Calculated properties

Formula & Space group & System & Method & Remark & Result \\
\hline
H$_{2}$O$_{2}$ on unpassivated, bare Cu(111) & - & associative (non-dissociative) adsorption at 1.14 nm⁻² & vdW-DF2 & the same calculation in r2SCAN+rVV10 missed its lab check; at best metastable, as a reacted form is lower in r2SCAN+rVV10 & ΔE$_{ads}$ (negative means binding) -0.29 eV \\
Al(NMe2)3 adsorbed on bare Ge(100), with buckled dimers (p(2×2)) & - & coverage 0.78 per nm², intact & r2SCAN+rVV10 & - & slab deformation energy 0.86 eV; molecular deformation energy on adsorption 2.63 eV; interaction energy of the deformed adsorbate and surface -6.26 eV; E$_{ads}$,nl (nonlocal dispersion part of the adsorption energy) -0.66 eV \\
amorphous InGaZnO$_{4}$ surface with an OH density of 6.9 nm⁻² & - & reaction O-H* + In(acac)3 → O-In(acac)2* + Hacac (first ligand exchange), surface cell area 1.16 nm² & r2SCAN+rVV10 & one patch of a glass that a learned potential made & change in the pre-reaction adsorption energy on including ZPE 0.00 eV; zero-point vibrational energy (ZPVE) correction to the reaction energy between separated reactants and separated products 0.01 eV \\
tetragonal (P42/nmc) ZrO2 with Sc on 3.12% of the cation sites and Nb on 3.12% of the cation sites & - & stress-free, one quasi-random Zr30ScNbO64 cell & LDA & not checked against measurements & calculated bandgap (counting any defect levels) 3.39 eV \\
Si(100)-2×1 fully covered by H–Si–Si–NH$_{2}$ dimers with the same orientation along the row & - & reaction Si-H* + aniline → Si-NHPh* + H2, surface cell area 1.18 nm², p = 10 Pa & transition-state theory on HSE06-D3(BJ)//r2SCAN+rVV10 & r2SCAN+rVV10 missed its lab check on sticking probabilities; with estimated vibrations & log₁₀ of the net reaction rate per surface site (s⁻¹) at 150 °C, side reactions ignored -15.7; log₁₀ of the net reaction rate per surface site (s⁻¹) at 250 °C, side reactions ignored -13.0; log₁₀ of the net reaction rate per surface site (s⁻¹) at 350 °C, side reactions ignored -11.2; log₁₀ of the net reaction rate per surface site (s⁻¹) at 450 °C, side reactions ignored -9.8 \\
the gas-phase reaction COF2 → CF2 + O & - & - & PBE0-D3(BJ) & - & d(C-O) to the leaving ligand in the reactant 1.169 Å; total Mayer-Wiberg bond order to the leaving ligand 1.90; inverse compliance constant of the breaking bond 1536 N/m; Bader fragment charge of the leaving ligand before dissociation -1.17 e; D$_{e}$ to unrelaxed fragments 689 kJ/mol \\
TaSi2 & P6222 & Cu migration by the vacancy mechanism, on Ta's site, paired with a vacancy of Ta & r2SCAN & not checked against measurements; an upper bound; activation energies built on it missed their lab check & migration barrier in all three dimensions 5.43 eV; maximum saddle-point energy of the dopant-moving jumps, with the lowest dopant–vacancy pair as zero 1.84 eV \\
(Ca, Zr)-codoped w-Al$_{0.75}$Sc$_{0.25}$N with Ca on 4.17% and Zr on 4.17% of cation sites & - & unstressed, disorder represented by a single Al$_{32}$Sc$_{12}$Zr$_{2}$Ca$_{2}$N$_{48}$ quasirandom cell & r2SCAN+rVV10 & - & mean Z* of Al normal to the c axis 2.63 e; mean c-axis Born effective charge of Al 2.76 e; mean Z* of Zr normal to the c axis 3.89 e; mean c-axis Born effective charge of Zr 4.28 e; mean Z* of Sc normal to the c axis 3.02 e; mean c-axis Born effective charge of Sc 3.28 e \\